Calculated properties

| Formula | Symmetry | System | Functional | Remark | WF [eV] |
|---|---|---|---|---|---|
| Ti<sub>4</sub>TaFe<sub>5</sub> | P4/mmm | (110) facet, film 8.3 angstroms in thickness | GGA-PBEsol | - | 4.56 |
| Au<sub>5</sub>Cu | P-62m | (10-10) facet, film 8.5 angstroms in thickness | WC | - | 5.11 |
| SrGa<sub>2</sub>Si<sub>2</sub> | P-3m1 | (11-20) facet, film 8.4 angstroms in thickness | LDA | doubtful | 3.24 |
| TaPtS<sub>2</sub>Se<sub>2</sub> | Cm | 2D slab, 1L nanosheet | BEEF-vdW | doubtful | 5.09 |
| millerite (NiS) | R3m | (11-20) surface, 18.8 Å film | GGA-PBEsol | - | 5.25 |
| Y<sub>3</sub>ScIn<sub>4</sub> | P4/mmm | (110) facet, film 10.3 angstroms in thickness | r²SCAN | - | 3.63 |
| Nb<sub>3</sub>Au<sub>2</sub> | - | thin film exposing the (110) face, approx. thickness 10 Å, Ta instead of the outermost Nb | HSE06 | - | 4.86 |
| CaNbB<sub>4</sub> | - | thin film exposing the (11-20) face, approx. thickness 8 Å, Ba instead of the outermost Ca | TASK | - | 1.90 |